DFT results

When a Mn5Rh(10-10) slab in P-62m (11.3 Å thick film) is calculated with PBEsol (remark: doubtful: the cells may be in different spin or electronic states, so their differences needn't come from the stated change), the surface energy σ is 3.57 J m⁻². We ran CHGNet 0.3.0 (machine-learned potential) on an Y5Ir2(001) slab in C2/c (10.6 Å thick film) and found that its surface energy σ is 0.84 J m⁻². We ran MACE-MPA-0+D3(BJ) (machine-learned potential) on a BiIn3Se6(010) slab in P2_1/m (8.3 Å thick film) and found that its surface energy σ is 0.46 J m⁻². When a Mn3Sn(10-10) slab in P6_3/mmc (4.6 Å thick film) is calculated with LDA (remark: doubtful: it includes the strain energy of another functional's geometry), the surface energy σ is 1.77 J m⁻². When an Y4Al2O(100) slab in I4/mmm (11.4 Å thick film) is calculated with LDA (remark: doubtful: it includes the strain energy of another functional's geometry), the surface energy σ is 1.27 J m⁻². We ran PBEsol on a Nb2Ti3C5(110) slab in C2/m (8.7 Å thick film) and found that its surface energy σ is 3.85 J m⁻². We ran r²SCAN+SOC on a SrRuP(100) slab in P4/nmm (8.0 Å thick film) and found that its surface energy σ is 1.21 J m⁻². When a Cu2CdSiS3Se(010) slab in Cm (11.6 Å thick film) is calculated with r²SCAN+D3(BJ)-ATM, the surface energy σ is 0.75 J m⁻². We ran PBEsol on the (11-20) surface of InAuCuBi in P3m1 (6.5 Å film) and found that its surface energy σ is 0.78 J m⁻². We ran SevenNet-l3i5 (machine-learned potential) on the (100) surface of V4Pd in Fmmm (7.7 Å film) and found that its surface energy σ is 2.35 J m⁻². When an ordered W0.1Mo0.9(110) slab in P4/mmm (8.9 Å thick film) is calculated with PET-OMAD-S (machine-learned potential), the surface energy σ is 3.03 J m⁻². When the (11-20) facet of iridium(VI) oxide (IrO3) in R-3c (7.2 Å thick film) is calculated with MACE-MPA-0 (machine-learned potential), the surface energy σ is 0.40 J m⁻². When a Ga5N2PAs2(11-20) slab in R3m (5.5 Å thick film) is calculated with r²SCAN (remark: doubtful: the cell's symmetry or starting geometry may have kept it from a lower structure), the surface energy σ is 0.58 J m⁻². We ran PBEsol on the (10-10) surface of HfZr2C3 in P-3m1 (14.2 Å film) and found that its surface energy σ is 4.00 J m⁻². We ran optB88-vdW on a TiTaO4(001) slab in P2/c (10.0 Å thick film) and found that its surface energy σ is 1.61 J m⁻². When the (001) facet of germanium oxide (GeO2) in C2/m (19.6 Å thick film) is calculated with PBEsol, the surface energy σ is 0.61 J m⁻².